DFT results

Within r2SCAN+rVV10, CaLa$_3$Y$_3$Se$_8$ (space group #166) is found to have an E$_f$ of -2.23 eV/atom.
Y2RuO6 (space group P21/c) was studied in r2SCAN meta-GGA, where its bulk modulus equals 84 GPa.
Within r2SCAN+rVV10, NaSrTbCl$_6$ (space group #163) is found to have a sodium electric field gradient (V$_{zz}$) of 0.062 ×10²¹ V/m², an EFG asymmetry parameter η at the Na site of 0.00, a modulus of the sodium nuclear quadrupole coupling e²Qq/h of 0.155 MHz, a highest ν$_{NQR}$(Na) of 0.078 MHz, a strontium electric field gradient (V$_{zz}$) of 0.69 ×10²¹ V/m² and an EFG asymmetry parameter η at the Sr site of 0.00.
Ba$_4$RhAg$_2$ (space group #12) was studied in r2SCAN meta-GGA, where its rhodium electric field gradient (V$_{zz}$) equals -4.01 ×10²¹ V/m², its EFG asymmetry parameter η at the Rh site equals 0.48, its silver electric field gradient (V$_{zz}$) equals 6.14 ×10²¹ V/m² and its EFG asymmetry parameter η at the Ag site equals 0.06.
Within r2SCAN meta-GGA, Rh3PdGe4 (space group Pm) is found to have an E$_f$ of -0.55 eV/atom.
Ga4BiSb2Te (space group I-42m) was studied in r2SCAN+rVV10, where its Im ε$_{inter}$ at ħω = 0.5 eV equals 28, its Im ε$_{inter}$ at ħω = 0.75 eV equals 5.7, its Im ε$_{inter}$ at ħω = 1 eV equals 1.9, its Im ε$_{inter}$ at ħω = 1.25 eV equals 0.74, its Im ε$_{inter}$ at ħω = 1.5 eV equals 0.82 and its Im ε$_{inter}$ at ħω = 2 eV equals 5.9.
Sc4CoPt (space group C2/c) was studied in r2SCAN meta-GGA, where its net spin moment equals 0.00 μB/atom.
Within r2SCAN+rVV10, CsIn$_2$Bi$_2$ (space group #139) is found to have a bare intraband plasma frequency ħω_p of 3.46 eV, a minimum unscreened ħω_p over polarizations of 1.02 eV, a lowest bulk plasmon energy of 1.02 eV, a width of the transparent window on the high-energy side of the plasmon of 0.00 eV, a solar absorptance of an opaque sample of 57 % and a luminous transmittance of a 10 nm thick film of 30 %.
Within r2SCAN meta-GGA, Zr$_4$Rh (space group #87) is found to have a small-sphere absorption in water over the 400–700 nm range of 15 μm²/μm³ and a small-sphere absorption in water over the 700–1350 nm range of 4.2 μm²/μm³.
Within r2SCAN+rVV10, MgPu$_2$Br$_6$ (space group #12) is found to have a Bader volume averaged over Mg sites of 6.0 Å3, a Bader volume averaged over Pu sites of 23.7 Å3 and a Bader volume averaged over Br sites of 36.6 Å3.
Ac$_2$AgOsO$_8$ (space group #2) was studied in r2SCAN meta-GGA, where its CIELAB lightness equals 65, its CIE a* equals -2, its CIELAB b* (+ yellow, − blue) equals -1 and its metric chroma C*$_{ab}$ equals 2.
C$_8$H$_8$Br$_2$O$_2$ (space group #14) was studied in r2SCAN+rVV10, where its oxygen electric field gradient (V$_{zz}$) equals 17.5 ×10²¹ V/m², its EFG asymmetry parameter η at the O site equals 0.73, its modulus of the oxygen nuclear quadrupole coupling e²Qq/h equals 10.8 MHz, its highest ν$_{NQR}$(O) equals 2.99 MHz, its bromine electric field gradient (V$_{zz}$) equals 75.8 ×10²¹ V/m² and its EFG asymmetry parameter η at the Br site equals 0.14.
Within r2SCAN meta-GGA, LaZnIn (space group #194) is found to have a volume dependence of the magnetic moment, ∂ln m/∂ln V of -2.92 and a B of 55.9 GPa.
Na$_3$Li$_2$SbO$_5$ (space group #12) was studied in r2SCAN meta-GGA, where its minimum lithium–oxygen bond distance d$_{min}$ equals 1.95 Å, its minimum antimony–oxygen bond distance d$_{min}$ equals 1.97 Å and its minimum sodium–oxygen bond distance d$_{min}$ equals 2.18 Å.
AgMo$_2$O$_2$(PO$_4$)(P$_2$O$_7$) (space group #14) was studied in r2SCAN+U shifted to the HSE06 gap, where its direct absorption edge (α = 1 μm⁻¹) equals 3.16 eV, its calculated absorption onset energy minus bandgap equals 0.32 eV, its direct absorption edge (α = 10 μm⁻¹) equals 4.08 eV, its direct-transition absorption coefficient α(589 nm) equals 0.00 per μm and its theoretical maximum power conversion efficiency of a 0.5 μm thick solar cell from direct absorption equals 2.9 %.
Ni4AuGa (space group C2/m) was studied in r2SCAN meta-GGA, where its volume equals 12.1 Å³/atom.
C18H14N4O6Zn (space group P-1) was studied in r2SCAN+rVV10, where its effective mass of holes at 2° to the c-axis equals 5.3 m0.
Sr2Pd2Ge3 (space group Cmcm) was studied in r2SCAN meta-GGA, where its number of electrons in occupied 4d states per Pd atom equals 9.4, its centroid of the occupied Pd 4d PDOS (E$_F$ = 0) equals -2.91 eV, its number of electrons in occupied 4s states per Ge atom equals 1.5, its centroid of the occupied Ge 4s PDOS (E$_F$ = 0) equals -8.43 eV, its number of electrons in occupied 4p states per Ge atom equals 3.2 and its centroid of the occupied Ge 4p PDOS (E$_F$ = 0) equals -2.52 eV.
Cu$_8$Al (space group #139) was studied in r2SCAN meta-GGA, where its volume equals 11.7 Å³/atom.
Zr$_5$Co$_6$Zn (space group #71) was studied in r2SCAN meta-GGA, where its calculated band-gap energy equals 0.00 eV.
Within r2SCAN meta-GGA, Sr$_3$Pt$_4$Ga$_4$ (space group #71) is found to have a Bader volume averaged over Sr sites of 18.8 Å3, a Bader volume averaged over Pt sites of 29.4 Å3 and a Bader volume averaged over Ga sites of 17.7 Å3.
C$_9$H$_{18}$ClN (space group #4) was studied in r2SCAN+rVV10, where its bulk modulus divided by modulus of rigidity equals 2.76, its longitudinal sound velocity equals 3.99 km/s, its sound velocity v$_T$ (shear mode) equals 1.97 km/s, its average sound velocity equals 2.21 km/s, its Debye temperature θ$_D$ equals 328 K and its κ$_{min}$ equals 1.1 W/m·K.
Within r2SCAN meta-GGA, Ba$_2$Mg$_6$Zn$_3$ (space group #189) is found to have a density of states at the Fermi energy of 0.94 per eV per atom.
Within r2SCAN meta-GGA, YZrIr$_4$ (space group #216) is found to have an yttrium electric field gradient (V$_{zz}$) of 0.00 ×10²¹ V/m² and a zirconium electric field gradient (V$_{zz}$) of 0.00 ×10²¹ V/m².